gaseous FeCpEt(CO), name: carbonyl(cyclopentadienyl)(ethyl)iron | binary-encounter-Bethe (BEB) theory on Hartree-Fock orbitals with an ωB97M-V threshold (remark: not checked against measurements; a ground state's spin is unsure) | electron-impact ionization rate coefficient (Maxwellian electrons, kT = 2 eV) 8.8e-16 m³/s | electron-impact ionization rate coefficient (Maxwellian electrons, kT = 3 eV) 5.3e-15 m³/s
gaseous GeH3(NHtBu), name: (tert-butylamino)germane | binary-encounter-Bethe (BEB) theory on G0W0 levels//ωB97X-D3(BJ) (remark: not checked against measurements) | electron-impact ionization rate coefficient (Maxwellian electrons, kT = 2 eV) 4.3e-16 m³/s | electron-impact ionization rate coefficient (Maxwellian electrons, kT = 3 eV) 3.6e-15 m³/s | electron-impact ionization rate coefficient (Maxwellian electrons, kT = 5 eV) 2.5e-14 m³/s | electron-impact ionization rate coefficient (Maxwellian electrons, kT = 10 eV) 1.3e-13 m³/s
gaseous Si(NsBu2), name: (di-sec-butylamido)silicon | binary-encounter-Bethe (BEB) theory on G0W0 levels//ωB97X-D3(BJ) (remark: not checked against measurements) | electron-impact ionization rate coefficient (Maxwellian electrons, kT = 2 eV) 1.7e-15 m³/s | electron-impact ionization rate coefficient (Maxwellian electrons, kT = 3 eV) 9.3e-15 m³/s | electron-impact ionization rate coefficient (Maxwellian electrons, kT = 5 eV) 4.8e-14 m³/s | electron-impact ionization rate coefficient (Maxwellian electrons, kT = 10 eV) 2.2e-13 m³/s
gaseous NFBr2, name: dibromofluoroamine | binary-encounter-Bethe (BEB) theory on G0W0 levels//ωB97X-D3(BJ) (remark: not checked against measurements) | electron-impact ionization rate coefficient (Maxwellian electrons, kT = 2 eV) 2.4e-16 m³/s | electron-impact ionization rate coefficient (Maxwellian electrons, kT = 3 eV) 2.1e-15 m³/s | electron-impact ionization rate coefficient (Maxwellian electrons, kT = 5 eV) 1.4e-14 m³/s | electron-impact ionization rate coefficient (Maxwellian electrons, kT = 10 eV) 7.5e-14 m³/s
gaseous CrF2, name: chromium difluoride | binary-encounter-Bethe (BEB) theory on G0W0 levels//ωB97X-D3(BJ) (remark: not checked against measurements) | electron-impact ionization rate coefficient (Maxwellian electrons, kT = 2 eV) 7.4e-17 m³/s | electron-impact ionization rate coefficient (Maxwellian electrons, kT = 3 eV) 7.3e-16 m³/s | electron-impact ionization rate coefficient (Maxwellian electrons, kT = 5 eV) 5.6e-15 m³/s | electron-impact ionization rate coefficient (Maxwellian electrons, kT = 10 eV) 3.4e-14 m³/s
gaseous Mg(iPr)Cl, name: chloro(isopropyl)magnesium | binary-encounter-Bethe (BEB) theory on G0W0 levels//ωB97X-D3(BJ) (remark: not checked against measurements) | electron-impact ionization rate coefficient (Maxwellian electrons, kT = 2 eV) 4.9e-16 m³/s | electron-impact ionization rate coefficient (Maxwellian electrons, kT = 3 eV) 3.8e-15 m³/s | electron-impact ionization rate coefficient (Maxwellian electrons, kT = 5 eV) 2.4e-14 m³/s | electron-impact ionization rate coefficient (Maxwellian electrons, kT = 10 eV) 1.2e-13 m³/s
gaseous B(OEt)2, name: diethoxoboron | binary-encounter-Bethe (BEB) theory on G0W0 levels//ωB97X-D3(BJ) (remark: not checked against measurements) | electron-impact ionization rate coefficient (Maxwellian electrons, kT = 2 eV) 3.6e-16 m³/s | electron-impact ionization rate coefficient (Maxwellian electrons, kT = 3 eV) 2.8e-15 m³/s | electron-impact ionization rate coefficient (Maxwellian electrons, kT = 5 eV) 1.9e-14 m³/s | electron-impact ionization rate coefficient (Maxwellian electrons, kT = 10 eV) 1.1e-13 m³/s
gaseous AlH2(SiMe3), name: dihydrido(trimethylsilyl)aluminium | binary-encounter-Bethe (BEB) theory on G0W0 levels//ωB97X-D3(BJ) (remark: not checked against measurements) | electron-impact ionization rate coefficient (Maxwellian electrons, kT = 2 eV) 5.8e-16 m³/s | electron-impact ionization rate coefficient (Maxwellian electrons, kT = 3 eV) 4.5e-15 m³/s | electron-impact ionization rate coefficient (Maxwellian electrons, kT = 5 eV) 2.8e-14 m³/s | electron-impact ionization rate coefficient (Maxwellian electrons, kT = 10 eV) 1.4e-13 m³/s
gaseous Co(NH2)(chd), name: amido(1,3-cyclohexadiene)cobalt | binary-encounter-Bethe (BEB) theory on Hartree-Fock orbitals with an ωB97M-V threshold (remark: not checked against measurements; its ionization threshold is unsure; a ground state's spin is unsure) | electron-impact ionization rate coefficient (Maxwellian electrons, kT = 2 eV) 1.4e-15 m³/s | electron-impact ionization rate coefficient (Maxwellian electrons, kT = 3 eV) 7.3e-15 m³/s | electron-impact ionization rate coefficient (Maxwellian electrons, kT = 5 eV) 3.4e-14 m³/s | electron-impact ionization rate coefficient (Maxwellian electrons, kT = 10 eV) 1.5e-13 m³/s
gaseous SbBr3, name: antimony tribromide | binary-encounter-Bethe (BEB) theory on G0W0 levels//ωB97X-D3(BJ) (remark: not checked against measurements) | electron-impact ionization rate coefficient (Maxwellian electrons, kT = 2 eV) 6.3e-16 m³/s | electron-impact ionization rate coefficient (Maxwellian electrons, kT = 3 eV) 5.1e-15 m³/s | electron-impact ionization rate coefficient (Maxwellian electrons, kT = 5 eV) 3.1e-14 m³/s | electron-impact ionization rate coefficient (Maxwellian electrons, kT = 10 eV) 1.5e-13 m³/s
gaseous SiH3(NC4H8), name: (pyrrolidino)silane | binary-encounter-Bethe (BEB) theory on G0W0 levels//ωB97X-D3(BJ) (remark: not checked against measurements) | electron-impact ionization rate coefficient (Maxwellian electrons, kT = 2 eV) 4.3e-16 m³/s | electron-impact ionization rate coefficient (Maxwellian electrons, kT = 3 eV) 3.5e-15 m³/s | electron-impact ionization rate coefficient (Maxwellian electrons, kT = 5 eV) 2.3e-14 m³/s | electron-impact ionization rate coefficient (Maxwellian electrons, kT = 10 eV) 1.2e-13 m³/s
gaseous Nb(NMe2)2, name: bis(dimethylamido)niobium | binary-encounter-Bethe (BEB) theory on G0W0 levels//ωB97X-D3(BJ) (remark: not checked against measurements) | electron-impact ionization rate coefficient (Maxwellian electrons, kT = 2 eV) 3e-15 m³/s | electron-impact ionization rate coefficient (Maxwellian electrons, kT = 3 eV) 1.3e-14 m³/s | electron-impact ionization rate coefficient (Maxwellian electrons, kT = 5 eV) 5.5e-14 m³/s | electron-impact ionization rate coefficient (Maxwellian electrons, kT = 10 eV) 2.1e-13 m³/s
gaseous Co(MeCp)(C4H6), name: (butadiene)(methylcyclopentadienyl)cobalt | binary-encounter-Bethe (BEB) theory on Hartree-Fock orbitals with an ωB97M-V threshold (remark: not checked against measurements; its ionization threshold is unsure) | electron-impact ionization rate coefficient (Maxwellian electrons, kT = 2 eV) 1.2e-15 m³/s | electron-impact ionization rate coefficient (Maxwellian electrons, kT = 3 eV) 6.9e-15 m³/s | electron-impact ionization rate coefficient (Maxwellian electrons, kT = 5 eV) 3.6e-14 m³/s | electron-impact ionization rate coefficient (Maxwellian electrons, kT = 10 eV) 1.7e-13 m³/s
gaseous SnCl4(NMe3), name: tetrachloro(trimethylamine)tin | binary-encounter-Bethe (BEB) theory on G0W0 levels//ωB97X-D3(BJ) (remark: not checked against measurements) | electron-impact ionization rate coefficient (Maxwellian electrons, kT = 2 eV) 5.2e-16 m³/s | electron-impact ionization rate coefficient (Maxwellian electrons, kT = 3 eV) 5e-15 m³/s | electron-impact ionization rate coefficient (Maxwellian electrons, kT = 5 eV) 3.6e-14 m³/s | electron-impact ionization rate coefficient (Maxwellian electrons, kT = 10 eV) 2e-13 m³/s
gaseous AlH2(OH2), name: aquadihydridoaluminium | binary-encounter-Bethe (BEB) theory on G0W0 levels//ωB97X-D3(BJ) (remark: not checked against measurements) | electron-impact ionization rate coefficient (Maxwellian electrons, kT = 2 eV) 9.8e-16 m³/s | electron-impact ionization rate coefficient (Maxwellian electrons, kT = 3 eV) 4.6e-15 m³/s | electron-impact ionization rate coefficient (Maxwellian electrons, kT = 5 eV) 1.9e-14 m³/s | electron-impact ionization rate coefficient (Maxwellian electrons, kT = 10 eV) 7.1e-14 m³/s
gaseous CrOCl2, name: dichlorooxochromium | binary-encounter-Bethe (BEB) theory on G0W0 levels//ωB97X-D3(BJ) (remark: not checked against measurements) | electron-impact ionization rate coefficient (Maxwellian electrons, kT = 2 eV) 1.6e-16 m³/s | electron-impact ionization rate coefficient (Maxwellian electrons, kT = 3 eV) 1.7e-15 m³/s | electron-impact ionization rate coefficient (Maxwellian electrons, kT = 5 eV) 1.3e-14 m³/s | electron-impact ionization rate coefficient (Maxwellian electrons, kT = 10 eV) 7.2e-14 m³/s
gaseous RhOBr, name: bromooxorhodium | binary-encounter-Bethe (BEB) theory on G0W0 levels//ωB97X-D3(BJ) (remark: not checked against measurements) | electron-impact ionization rate coefficient (Maxwellian electrons, kT = 2 eV) 3.6e-16 m³/s | electron-impact ionization rate coefficient (Maxwellian electrons, kT = 3 eV) 2.8e-15 m³/s | electron-impact ionization rate coefficient (Maxwellian electrons, kT = 5 eV) 1.7e-14 m³/s | electron-impact ionization rate coefficient (Maxwellian electrons, kT = 10 eV) 8.4e-14 m³/s